Simulation summary

Task: estimate the one-shot HSE06 on r2SCAN+rVV10 orbitals and geometries result for a free-standing Hf$_{0.5}$Zr$_{0.5}$O$_2$ slab (parent phase: non-polar orthorhombic Pbcn, orientation: (101), cation layers: 8) (indexing cell: 4.9 × 5.7 × 5.2 Å, cation order: alternating Hf/Zr planes, H$_2$O coverage: 2 per 41 Å² cell on each face) (remark: not checked against measurements; it may have no barrier to the lower form; only metastable).
Answer: excess energy over the bulk monoclinic (P21/c) polymorph and free H$_2$O molecules at 0 K 180.4 meV per cation

Q: What does PBEsol on r2SCAN+rVV10 geometries give for a free-standing (001) film of 4 cation layers cut from tetragonal (P42/nmc) ZrO2 (indexed on a 3.6 × 3.6 × 5.2 Å cell, with 2 H2O taken up on each face per 26 Å² cell) (remark: not checked against measurements; it may have no barrier to the lower form; only metastable)?
A: The excess energy over the bulk monoclinic (P21/c) polymorph and free H$_2$O molecules at 0 K is 56.0 meV per cation.